{"compound": "non-crystalline HfO₂ layer over a non-crystalline Al₂O₃ underlayer", "system": "Al atom (bonded to 3 O at 1.81 to 1.86 Å and 1 Hf at 2.99 Å; 1.6 Å from the defect's centre; 0.2 Å into the amorphous HfO2 from the interface) at an O vacancy (charge -1; spin moment 1 μB; 1.7 Å into the amorphous HfO2 from the interface) in a stack", "method": "PBEsol ΔSCF on HSE06 geometries", "remark": "atoms' shifts narrowly missed their lab check; one small model of the interface; the mean of any spin-split line; includes a wider rearrangement of the stack; the frozen core made Al's shifts 12% off in test molecules; the band offset between the layers probably has the wrong sign", "Al 2p binding energy shift relative to the average inside the defect-free amorphous Al₂O₃ [eV]": -1.16}